Computed values

amorphous HfO2/amorphous InGaZnO4 heterostructure, Ga atom (bonded to 4 O at 1.82 to 1.88 Å; 2.7 Å from the defect's centre; 5.8 Å into the amorphous InGaZnO4 from the other interface) at an O vacancy (charge +2; 6.5 Å into the amorphous InGaZnO4 from the interface) in a stack | HSE06 hybrid DFT (remark: one small model of the interface) | ground-state IAO charge of Ga 1.13 e
Si3N4 on the polar faces of GaN, Ga atom (bonded to 4 N at 1.91 to 1.99 Å; 1.9 Å from the defect's centre; 1.3 Å into the GaN from the interface at the N face (000-1) of GaN) at an N dangling bond (backed by three Ga) (charge 0; spin moment 1 μB; 1.0 Å into the GaN from the interface at the N face (000-1) of GaN) in a stack | HSE06 hybrid DFT (remark: one small model of the interface) | ground-state IAO charge of Ga 0.88 e
SiO2/GaN structure with polar interfaces, Ga atom (bonded to 3 N at 1.92 to 1.94 Å and 1 O at 2.01 Å; bonded to the added O; 0.8 Å into the GaN from the interface at the Ga face (0001) of GaN) at a Ga dangling bond (backed by three N) with added OH (charge 0; 0.4 Å into the amorphous SiO2 from the interface at the Ga face (0001) of GaN) in a stack | HSE06 hybrid DFT (remark: one small model of the interface) | ground-state IAO charge of Ga 0.97 e
Al2O3 on cation-terminated In0.5Ga0.5As(001), Ga atom (bonded to 1 O at 1.89 Å, 1 Cl at 2.26 Å and 2 As at 2.45 to 2.53 Å; bonded to the added Cl; 0.6 Å into the In0.5Ga0.5As from the interface) at a Ga dangling bond (backed by two As and one O) with added Cl (charge 0; 0.1 Å into the In0.5Ga0.5As from the interface) in a stack | HSE06 hybrid DFT (remark: one small model of the interface; the alloy is an ordered stand-in) | ground-state IAO charge of Ga 0.56 e